monoclinic Cu2GeS3, electrons; HSE06 + spin-orbit coupling; highest power factor over relaxation time (300 K) 7.2 ×10¹⁰ W/(m K² s); highest power factor over relaxation time (600 K) 19 ×10¹⁰ W/(m K² s); highest power factor over relaxation time (900 K) 29 ×10¹⁰ W/(m K² s)
Zn3V2O8 [Cmce]; DFT-r2SCAN (remark: without LO-TO splitting); highest zone-center phonon frequency 899 cm-1